Computed values

With DFT-r2SCAN, we obtain for the F-H pair (F(O)–H(i)) in zircon (ZrSiO4) (charge -1, C1 symmetry, local vibrational mode: the 3rd highest of 4, a bend or wag of H across its bond to Si, in a phonon gap) a fractional contribution of the defect's hydrogen atom to the kinetic energy of the mode of 0.49, a mode KE fraction on one nearby O of 0.18, a kinetic energy fraction of the mode localized on a Si neighbor at 1.46 Å from the defect H of 0.16 and an angle of the mode eigenvector to the crystallographic c axis at the defect's hydrogen atom of 46 degrees.
Calculations on the P-Si pair (P(In)–Si(In)) in zinc-blende InP (charge +1, Cs symmetry, local vibrational mode: the 6th highest of 10 found about its light atoms, in a phonon gap) with DFT-r2SCAN (remark: the defect has a further local mode, which wasn't calculated; further local modes may be missing) yield a kinetic energy fraction of the mode localized on a P neighbor at 2.33 Å from the defect Si of 0.05 and a kinetic energy fraction of the mode localized on a P neighbor at 2.29 Å from the defect Si of 0.04.
Calculations on the N-H pair (N(O)–H(i)) in hexagonal La2O3 [No. 164] (charge 0, at a 6-fold site of O, C3v symmetry, local vibrational mode: the highest of 2, mainly a stretch of N-H) with DFT-r2SCAN yield a fractional contribution of the defect's hydrogen atom to the kinetic energy of the mode of 0.93, a fractional contribution of the defect's nitrogen atom to the kinetic energy of the mode of 0.07 and an angle of the mode eigenvector to the crystallographic c axis at the defect's hydrogen atom of 0 degrees.
With DFT-r2SCAN, we obtain for the C-Zn pair (C(Si)–Zn(Si)) in diamond cubic Si [No. 227] (charge -2, C3v symmetry, local vibrational mode: the only one, 2-fold degenerate) a fractional contribution of the defect's carbon atom to the kinetic energy of the mode of 0.81, a squared amplitude of the normalized mass-weighted eigenvector on a Si atom 1.93 Å from the defect C, largest of 3 such values of 0.06, a fraction of the mode's kinetic energy on a Si atom 1.93 Å from the defect's C atom (2nd largest fraction among 3 such atoms) of 0.06 and a kinetic energy fraction of the mode localised on the 3rd largest contributor of the 3 Si neighbours at 1.93 Å from the defect C of 0.06.
Calculations on P on Si's site next to a vacancy of O in alpha-quartz SiO2 [P3221] (charge -1, C1 symmetry, local vibrational mode: the highest of 2, mostly of atoms other than the defect's P, in a phonon gap) with DFT-r2SCAN yield a fractional contribution of a nearby oxygen atom to the kinetic energy of the mode (lesser of 2 such contributions) of 0.06.
Calculations on the Ti-H pair (Ti(Si)–H(i)) in 4H-SiC [No. 186] (4H polytype, charge +1, Cs symmetry, local vibrational mode: the highest of 2, mainly a stretch of C-H) with DFT-r2SCAN yield a fractional contribution of the defect's hydrogen atom to the kinetic energy of the mode of 0.94, a kinetic energy fraction of the mode localized on a C neighbor at 1.08 Å from the defect H of 0.06 and an angle of the mode eigenvector to the crystallographic c axis at the defect's hydrogen atom of 9 degrees.
Calculations on Cl on O's site next to N on O's site in alpha-Al2O3 [R-3c] (charge 0, C1 symmetry, local vibrational mode: the only one) with DFT-r2SCAN yield a fractional contribution of the defect's nitrogen atom to the kinetic energy of the mode of 0.72, a mode kinetic energy fraction on Al at 1.83 Å from the defect N atom (higher value of 2 such neighbors) of 0.06, a mode kinetic energy fraction on Al at 1.83 Å from the defect N atom (lower value of 2 such neighbors) of 0.04 and an angle of the mode eigenvector to the crystallographic c axis at the defect's nitrogen atom of 47 degrees.
With DFT-r2SCAN, we obtain for the N-H pair (N(As)–H(i)) in zinc-blende GaAs (charge +1, C3v symmetry, local vibrational mode: the 2nd highest of 4, a bend or wag of H across its bond to N, 2-fold degenerate) a fractional contribution of the defect's hydrogen atom to the kinetic energy of the mode of 0.92 and a fractional contribution of the defect's nitrogen atom to the kinetic energy of the mode of 0.07.
Calculations on P on N's site in wurtzite GaN [P63mc] (charge 0, C3v symmetry, local vibrational mode: the highest of 2, 2-fold degenerate, in a phonon gap) with DFT-r2SCAN yield a fractional contribution of the defect's phosphorus atom to the kinetic energy of the mode of 0.73, a squared amplitude of the normalized mass-weighted eigenvector on a Ga atom 2.20 Å from the defect P, largest of 3 such values of 0.09, a kinetic energy fraction of the mode localized on a Ga neighbor at 2.21 Å from the defect P of 0.07, a fraction of the mode's kinetic energy on a Ga atom 2.20 Å from the defect's P atom (2nd largest fraction among 3 such atoms) of 0.03 and a kinetic energy fraction of the mode localised on the 3rd largest contributor of the 3 Ga neighbours at 2.20 Å from the defect P of 0.03.
With DFT-r2SCAN, we obtain for the C-Zn pair (C(O)–Zn(In)) in cubic In2O3 (charge +3, C1 symmetry, local vibrational mode: the 3rd highest of 3, mainly a stretch of Zn-C) a squared amplitude of the normalised mass-weighted eigenvector on one O atom at a distance of 1.29 Å from the defect C of 0.35, a squared amplitude of the normalised mass-weighted eigenvector on one O atom at a distance of 1.28 Å from the defect C of 0.33, a fractional contribution of the defect's carbon atom to the kinetic energy of the mode of 0.29 and an angular deviation from ⟨100⟩ of the motion of the carbon atom in the defect of 3 degrees.
With DFT-r2SCAN, we obtain for B at an interstitial site (B(i)) in zinc-blende SiGe [No. 216] (an ordered alloy, charge +1, C3v symmetry, local vibrational mode: the highest of 3 found about its light atoms) (remark: the structure may be metastable in r2SCAN; further local modes may be missing) a fractional contribution of the defect's boron atom to the kinetic energy of the mode of 0.87, a kinetic energy fraction of the mode localized on a Si neighbor at 2.02 Å from the defect B of 0.11 and an angular deviation from ⟨111⟩ of the motion of the boron atom in the defect of 0 degrees.
With DFT-r2SCAN, we obtain for the N-H pair (N(O)–H(i)) in o-HfO2 [No. 29] (charge 0, at a 3-fold site of O, C1 symmetry, local vibrational mode: the highest of 3, mainly a stretch of N-H) a fractional contribution of the defect's hydrogen atom to the kinetic energy of the mode of 0.94 and a fractional contribution of the defect's nitrogen atom to the kinetic energy of the mode of 0.06.